compound, space group, system, method, remark, result
Cu2O(100) with 5.6 bridging OH per nm² (a model of copper's native oxide), -, "(dimethylamino)trimethylsilane adsorbed, 1.43 nm² cell", transition-state theory on r2SCAN+rVV10, not checked against measurements, "Arrhenius activation energy Ea,des for desorption of the intact molecule, T = 250 °C 0.89 eV; log10 of the desorption prefactor of the molecularly adsorbed species in s⁻¹ at 250 °C 17.8; log10 of the rate coefficient for molecular desorption in s⁻¹ at 150 °C 7.2; log10 of the rate coefficient for molecular desorption in s⁻¹ at 250 °C 9.2; log10 of the rate coefficient for molecular desorption in s⁻¹ at 350 °C 10.6; log10 of the rate coefficient for molecular desorption in s⁻¹ at 450 °C 11.5"
"TiCp2Cl2 adsorbed on hydroxylated α-Al2O3(0001), with 15.3 bridging OH per nm²", -, molecularly adsorbed at 0.73 per nm², HSE06-D3//r2SCAN+rVV10, not checked against measurements, adsorption energy (negative if bound) -1.17 eV
α-Ga2O3, "R-3c, no. 167", point defect Mn_{Ga}, DD-RSH-CAM, less sure for a partly filled d or f shell; the host's gap may be too wide; this method missed its lab check, charge-state transition level (+1/0) referenced to the VBM 2.48 eV; charge-state transition level (+1/0) under the CBM 3.42 eV; charge-state transition level (0/-1) referenced to the VBM 3.73 eV; charge-state transition level (0/-1) under the CBM 2.18 eV
As(NMe2)3 adsorbed on bare Cu(111), -, molecularly adsorbed at 1.14 per nm², r2SCAN+rVV10, -, shortest As-Cu bond length between adsorbate and surface 2.34 Å; shortest N-Cu bond length between adsorbate and surface 2.19 Å; largest change in As-N bond length on adsorption 0.113 Å; largest change in C-N bond length on adsorption 0.026 Å
the reaction CH3N(CH2)CH2* → CH3NCH2* + CH2* on Al/Sc-terminated Al3Sc(111), -, -, r2SCAN+rVV10//rev-vdW-DF2, the same calculation in rev-vdW-DF2 missed its lab check, "ETS − EIS, with the adsorbed reactant as initial state 1.24 eV"
wurtzite ZnO, P63mc, "Mg on Zn's site next to interstitial H, charge +1, Cs symmetry, local vibrational mode: the 2nd highest of 7 found about its light atoms, a bend or wag of H across its bond to O", RPBE at r2SCAN's lattice, -, vibrational frequency in the harmonic approximation 688 cm-1
unsupported 6-cation-layer ZrO2 (100) slab cleaved from the antipolar Pbca phase, -, "Miller indices referred to a 10.1 × 5.3 × 5.1 Å cell, NH substituted for O, 1 per 27 Å² surface cell on each side", r2SCAN+rVV10, not checked against measurements, mean bond distance from surface NH to its 2 neighbouring cations 2.16 Å; average Bader charge per surface NH group with 2 cation neighbors -1.17 e; avg. bond length of surface O (CN = 2) 2.04 Å; average Bader charge of 2-fold coordinated surface O -1.28 e; avg. bond length of surface O (CN = 3) 2.12 Å; average Bader charge of 3-fold coordinated surface O -1.34 e
TaN, P-6m2, "WC-type structure, under a constant hydrostatic tension of 2 GPa, in tension along [2-1-10], other stresses relaxed, stress and strain counted from the hydrostatic state", RPBE, -, "σ_true (tension, ε = 15%) 50.2 GPa; σ_true (tension, ε = 17.5%) 53.7 GPa; σ_true (tension, ε = 20%) 56.2 GPa; σ_true (tension, ε = 22.5%) 57.5 GPa; σ_true (tension, ε = 25%) 57.9 GPa; σ_true (tension, ε = 27.5%) 57.6 GPa"
SiO2, "P3121, no. 152", "α-quartz prototype, biaxial tensile loading, εxx = εyy, σzz = 0, z ⊥ (11-20)", r2SCAN, -, energy relative to the unstrained crystal at 16% in-plane biaxial strain 324.3 meV/atom; energy relative to the unstrained crystal at 18% in-plane biaxial strain 420.9 meV/atom; energy relative to the unstrained crystal at 20% in-plane biaxial strain 528.3 meV/atom; energy relative to the unstrained crystal at 22% in-plane biaxial strain 645.6 meV/atom; energy relative to the unstrained crystal at 24% in-plane biaxial strain 771.7 meV/atom
the gas-phase dissociative electron attachment e⁻ + InMe2(OH) → InMe2⁻ + OH, -, -, r2SCAN-D4//ωB97X-D3(BJ), not checked against measurements, thermochemical onset at 0 K 2.68 eV
HF attack on a MoO2(OH)-OMoO2OH cluster representing MoO3 with Mo–O bond rupture in aqueous medium, -, "3 additional explicit H₂O, etchant at 1 mol L⁻¹, path starting with binding of the new group at the metal center", ωB97M-V/SMD//B3LYP-D4, "this method missed its lab check; includes the metal's uptake of water; the metal may hold too few waters; forms with a further bridge, which can be much lower, were left out", "electronic energy of the pre-reaction complex with respect to the separated reactants -57.0 kJ/mol; ΔEel(separated reactants → TS1, Mo–F formation + H transfer) -41.2 kJ/mol; electronic energy of the uncleaved intermediate with a new non-water group attached to the metal, relative to the sum of the isolated reactant energies -100.6 kJ/mol; electronic energy of the molybdenum–oxygen bond cleavage transition state (TS2) referenced to the infinitely separated reactants -26.9 kJ/mol; electronic energy of the product complex relative to the isolated reactants -46.9 kJ/mol"
Mo(N(CH3)2)2 adsorbed on Mo(321), -, -, optB88-vdW//rev-vdW-DF2, the same calculation in rev-vdW-DF2 missed its lab check, "ΔEf [Mo(s), CH4(g), NH3(g), H2(g) reference] 1.22 eV"
"polar orthorhombic (Pca21) Hf0.5Zr0.5O2 with Al on 12.5% of the cation sites, Si on 6.25% of the cation sites and compensating vacancies on 3.12% of the O sites", -, "stress-free, one quasi-random Hf13Zr13Al4Si2O62 cell", PBEsol, -, "⟨ε^S⟩, static relative permittivity 26.2; ε11^S (static, a = long axis) 21.6; clamped static relative permittivity along b 26.8; static k value along the polar c axis at fixed strain 30.3"
Br substituting for one Si atom at a depth of 4.4 Å in Co/Si-terminated CoSi(100), -, -, rev-vdW-DF2, this method missed its lab check on pure metals; the clean slab may be magnetic, "incorporation energy of Br in place of Si (Br supplied by gaseous HBr minus ½ H2, displaced atom going to crystalline Si) 5.03 eV"
pristine rhodium (111) substrate, -, "In atom (in CH3In; bonded to C, and to 3 Rh of the surface) of reacted InMe3 (split into CH3In (on Rh) and 2 × CH3 (on Rh)), surface coverage 1.01 nm⁻²", RPBE ΔSCF on r2SCAN+rVV10 geometries, not checked against measurements; other products may be lower, "core-level In 3d5/2 binding-energy shift (relative to In bonded to 3 C in gaseous InMe3, after adding the adsorbate-free surface's work function) -1.71 eV"
Rh_i in amorphous HfSiO4, -, "charge state +1, averaged over cells", DD-PBE0 on r2SCAN geometries, not checked against measurements; a learned potential made the glass, migration barrier over 10 Å from the lowest-energy site 1.19 eV